First-principles data

[r2SCAN] Rh4Ir2Pt3 (#12): N(E_F) including spin-orbit coupling = 1.29 per eV per atom, atomization energy per atom with SOC = 5.48 eV per atom
[r2SCAN] Ac2UPuN4 (#10): N(E_F) including spin-orbit coupling = 0.46 per eV per atom
[r²SCAN+rVV10] Y6CrSb2 (P-62m): N(E_F) including spin-orbit coupling = 0.51 per eV per atom
[r2SCAN] Ag3TeS (#2): N(E_F) including spin-orbit coupling = 0.26 per eV per atom
[r2SCAN] Pd5TlTe (P4/mmm): N(E_F) including spin-orbit coupling = 0.41 per eV per atom
[r2SCAN] NiCuAu (Cmcm): N(E_F) including spin-orbit coupling = 0.60 per eV per atom
[r2SCAN] Pd2Pt5Al (I4/mmm): N(E_F) including spin-orbit coupling = 0.88 per eV per atom
[r²SCAN+rVV10] Tl2CuPaSe4 (#10): N(E_F) including spin-orbit coupling = 0.07 per eV per atom
[r2SCAN] CaAgAuSn (#216): N(E_F) including spin-orbit coupling = 0.27 per eV per atom
[r2SCAN] MnRhCuSn (F-43m): N(E_F) including spin-orbit coupling = 0.44 per eV per atom
[r2SCAN] Ba2AgSn (P21/m): N(E_F) including spin-orbit coupling = 0.66 per eV per atom
[r2SCAN] ZrTaZn6 (P4/mmm): N(E_F) including spin-orbit coupling = 0.45 per eV per atom, atomization energy per atom with SOC = 2.93 eV per atom